{"formula": "millerite (NiS)", "sg": "R3m", "case": "neutral antisite Ni on the S sublattice (Ni_S), 30-atom supercell, Ni-rich conditions", "xc": "SevenNet-l3i5 (machine-learned potential)", "formation energy [eV]": 0.67}
{"formula": "Ag₂Ti₂SiGe", "sg": "Pmn2₁", "case": "neutral antisite Si on the Ag sublattice (Si_Ag) (next to 2 Ag, 3 Ge, 1 Si and 6 Ti), relative to the pure elements, supercell of 24 atoms", "xc": "DFT (r2SCAN)", "formation energy [eV]": 0.25}
{"formula": "wurtzite GaN", "sg": "P63mc", "case": "neutral Cu interstitial, 36-atom cell, Ga-rich", "xc": "DFT (PBE)", "remark": "doubtful: it includes the strain energy of another functional's geometry", "formation energy [eV]": 6.35}
{"formula": "GaAlP₂", "sg": "R3m", "case": "neutral antisite Al on the Ga sublattice (Al_Ga), relative to the pure elements, supercell of 28 atoms", "xc": "DFT (PBE)", "formation energy [eV]": -0.42}
{"formula": "In4Se3S", "sg": "P3m1", "case": "neutral Se vacancy (site 2 of 3), 32-atom cell, from the pure elements", "xc": "PBEsol+D3", "remark": "doubtful: it includes the strain energy of another functional's geometry", "formation energy [eV]": 2.46}
{"formula": "HfZrSi₂O₈", "sg": "I4̄m2", "case": "neutral Si vacancy (V_Si) (site 1 of 2), relative to the pure elements, supercell of 36 atoms", "xc": "DFT (PBE)", "formation energy [eV]": 14.74}
{"formula": "AlAs", "sg": "Imm2", "case": "neutral antisite As on the Al sublattice (As_Al), (110) biaxial strain ε = -1.6%, 32-atom cell, Al-rich limit", "xc": "MACE-MPA-0 (machine-learned potential)", "formation energy [eV]": 2.73}
{"formula": "Mg2SnGeO6", "sg": "R3", "case": "neutral Sn interstitial, 40-atom cell, from the pure elements", "xc": "vdW-DF2", "remark": "doubtful: it includes the strain energy of another functional's geometry", "formation energy [eV]": 9.13}
{"formula": "Sc₄Ir₇Si₆", "sg": "Im3̄m", "case": "neutral Sc vacancy (V_Sc), relative to the pure elements, supercell of 34 atoms", "xc": "DFT (PBEsol)", "formation energy [eV]": 4.56}
{"formula": "BaSrTi₂O₆", "sg": "R3m", "case": "neutral Ti vacancy (V_Ti) (site 1 of 2), relative to the pure elements, supercell of 40 atoms", "xc": "DFT (r2SCAN)", "formation energy [eV]": 16.00}
{"formula": "GaAlN₂", "sg": "P3m1", "case": "neutral antisite Ga on the Al sublattice (Ga_Al), (0001) biaxial strain ε = -2%, 36-atom cell, relative to the pure elements", "xc": "PET-OMat-S (machine-learned potential)", "formation energy [eV]": 1.97}
{"formula": "InSbTe₃", "sg": "P1̄", "case": "neutral antisite Sb on the Te sublattice (Sb_Te) (next to 3 In, 2 Sb and 1 Te), relative to the pure elements, supercell of 30 atoms", "xc": "PET-MAD-S 1.6 (machine-learned potential)", "formation energy [eV]": 0.43}
{"formula": "CaMgGe₂Si₂", "sg": "R3m", "case": "neutral C interstitial defect (Cᵢ), relative to the pure elements, supercell of 24 atoms", "xc": "PET-OMAD-S (machine-learned potential)", "formation energy [eV]": 2.00}
{"formula": "Ruddlesden–Popper Sr₃Ti₂O₇", "sg": "I4/mmm", "case": "neutral O vacancy (V_O) (site 3 of 3), relative to the pure elements, supercell of 24 atoms", "xc": "DFT (PBE)", "formation energy [eV]": 5.60}
{"formula": "Sn₅Si₇", "sg": "P3m1", "case": "neutral Sn vacancy (V_Sn) (site 5 of 5), 36-atom supercell, Sn-rich conditions", "xc": "DFT (PBE)", "formation energy [eV]": 2.93}
{"formula": "SiGe₂", "sg": "P3m1", "case": "neutral Ge vacancy (V_Ge) (site 2 of 8), 36-atom supercell, Ge-rich conditions", "xc": "DFT-LDA", "remark": "doubtful: it includes the strain energy of another functional's geometry", "formation energy [eV]": 3.63}